Calculated properties

At the DFT-r2SCAN level, an O atom (bonded to 1 In, 1 Ga and 1 Zn; 2.80 Å from the defect) at an O vacancy holding one H (charge -1; as H on metal; the missing O was bonded to 3 In and 1 Zn; nearest metals Zn at 1.5 Å, Zn at 1.7 Å, Zn at 1.8 Å, Zn at 2.4 Å and Zn at 3.2 Å) in InGaZnO$_4$ with an amorphous structure (remark: such values missed their lab check; a learned potential made the glass; metals trap two of the electrons, and in HSE06 such forms are almost never as stable as charge +1; includes a lasting rearrangement of the glass) shows a quadrupole coupling C_Q of ¹⁷O of 4.24 MHz and a field-gradient asymmetry η of 0.52. According to B2GP-PLYP-D3(BJ)//ωB97X-D3(BJ), the gas-phase dissociation SnH3(SiMe3) → SnH3 + SiMe3 (remark: not checked against measurements) has a bond dissociation energy at 0 K of 2.99 eV.